Formula & Space group & System & Method & Remark & Result \\
\hline
Be$_{4}$CaCN$_{2}$ & Amm2 & - & diffusion Monte Carlo on cohesion (with LDA's fixed nodes, against r²SCAN) & - & correction by diffusion Monte Carlo to the cohesive energy -0.24 eV per atom \\
Co$_{4}$Mg$_{3}$Ge$_{3}$ & I4/mmm & - & r²SCAN & the magnetic order is undecided & net moment 0.00 μB per atom \\
L12 PtNi$_{3}$ & - & - & r²SCAN & - & volume 11.9 Å³ per atom \\
V3Tc3MnRu (0001) & #160 & - & r²SCAN+rVV10 & - & surface energy 3.27 J/m² \\
ZrSc$_{4}$O$_{2}$N$_{4}$ & C2/m & - & r²SCAN & - & energy of formation -2.46 eV per atom \\
Fe$_{2}$O$_{3}$ & Cmc2$_{1}$ & - & r²SCAN+U & - & magnetisation with spins free to turn 0.00 T; net moment per magnetic atom with spins free to turn 0.00 μB \\
Ti$_{7}$Rb$_{6}$Te$_{14}$ & R3 & - & r²SCAN+DMFT at 600 K with a fixed double counting & - & magnetic ions' share of the states at the poorer edge of the gap by DMFT, taken as 0 if there is no gap or a wide band sets it 0.00 % \\
SnZrGe & P2$_{1}$/m & - & r²SCAN & - & density 6.50 g/cm³; energy above competing phases 104 meV/atom; cohesive energy 4.76 eV/atom; states at Fermi level 0.23 per eV per atom \\
Ni4Co3V9C36Cl32 & P1 & - & r²SCAN+rVV10 & - & density 2.95 g/cm³; energy above competing phases 17 meV/atom; cohesive energy 5.57 eV/atom \\
K$_{7}$P$_{3}$ & P2$_{1}$/m & - & HSE06 with spin-orbit coupling & - & calculated band gap 0.00 eV \\
Fe$_{7}$O$_{11}$ & C2/c & double counting: following, bands: pbesol, kelvin: 600 & PBEsol+DMFT at 600 K, paramagnetic & - & gap of the paramagnet by DMFT 0.6 eV; paramagnet's largest lasting local moment along one axis by DMFT 4.70 μB; largest instantaneous local moment along one axis by DMFT 4.73 μB \\
TiZnBi$_{2}$O$_{6}$ & R3 & - & G0W0 with spin-orbit coupling & - & calculated band gap 3.91 eV \\